First-principles data

Within r2SCAN, from the optical spectrum, monoclinic Na3Ta12O31 (Pm, No. 6) is found to have an intraband plasma frequency of 1.20 eV. Within r2SCAN, from the optical spectrum, Pd5SnAs (P4/mmm) is found to have an intraband plasma frequency of 4.51 eV. trigonal Cs2Li2As (P-3m1, No. 164) was studied in r2SCAN, from the optical spectrum, where its intraband plasma frequency equals 1.87 eV. Within r2SCAN, from the optical spectrum, FeB-type HfSi (Pnma) (wavelength: 633, thickness: 10) is found to have an intraband plasma frequency of 2.99 eV. Within r2SCAN, from the optical spectrum, Pd5B (C2/m) is found to have an intraband plasma frequency of 5.32 eV. Tm6Ni2Ge (Immm) was studied in r2SCAN, from the optical spectrum, where its intraband plasma frequency equals 1.76 eV. Within r2SCAN+rVV10, from the optical spectrum, hexagonal Ta5Ge3B (P63/mcm, No. 193) is found to have an intraband plasma frequency of 3.75 eV. Ti2AlC MAX phase (P63/mmc) was studied in r2SCAN, from the optical spectrum, where its intraband plasma frequency equals 3.96 eV. Within r2SCAN, from the optical spectrum, trigonal LiLa3Al2 (P-3m1, No. 164) is found to have an intraband plasma frequency of 1.97 eV. orthorhombic Ca7Tl2AlO2 (Amm2, No. 38) was studied in r2SCAN, from the optical spectrum, where its intraband plasma frequency equals 2.38 eV. Within PBEsol, from the optical spectrum, sudburyite (palladium antimonide) (P63/mmc, No. 194) (wavelength: 633, thickness: 10) is found to have an intraband plasma frequency of 6.77 eV. Nb3Se4 (P63/m) (wavelength: 633, thickness: 10) was studied in r2SCAN, from the optical spectrum, where its intraband plasma frequency equals 1.80 eV. Within PBEsol, from the optical spectrum, tetragonal Zr4TaC4 (I4/m, No. 87) (wavelength: 633, thickness: 10) is found to have an intraband plasma frequency of 3.62 eV. Within PBEsol, from the optical spectrum, orthorhombic Zr3S (Cmcm, No. 63) (wavelength: 633, thickness: 10) is found to have an intraband plasma frequency of 2.72 eV. SrCoGa4 (Pmma) was studied in r2SCAN, from the optical spectrum, where its intraband plasma frequency equals 3.74 eV. orthorhombic Sr3Pt2Sn2 (Pbcm, No. 57) was studied in r2SCAN, from the optical spectrum, where its intraband plasma frequency equals 1.92 eV. rhombohedral ScTiNi2Sn2 (R3m, No. 160) was studied in r2SCAN, from the optical spectrum, where its intraband plasma frequency equals 2.57 eV. Within r2SCAN+rVV10, from the optical spectrum, monoclinic Pt2SnBi3 (P21, No. 4) is found to have an intraband plasma frequency of 3.29 eV. tetragonal MnGaAl (P4/nmm, No. 129) was studied in r2SCAN, from the optical spectrum, where its intraband plasma frequency equals 4.12 eV. Within r2SCAN, from the optical spectrum, TmTaB4 (P6/mmm) is found to have an intraband plasma frequency of 4.71 eV. TaV4Sb4 (I4/m) was studied in r2SCAN+rVV10, from the optical spectrum, where its intraband plasma frequency equals 1.42 eV. Within r2SCAN, from the optical spectrum, rhombohedral YAgAl2 (R-3m, No. 166) is found to have an intraband plasma frequency of 3.55 eV. tetragonal HfTiIr (I4mm, No. 107) was studied in r2SCAN, from the optical spectrum, where its intraband plasma frequency equals 4.00 eV. Within r2SCAN, from the optical spectrum, CuAl2-type Ta2Ni (wavelength: 633, thickness: 10) is found to have an intraband plasma frequency of 3.94 eV.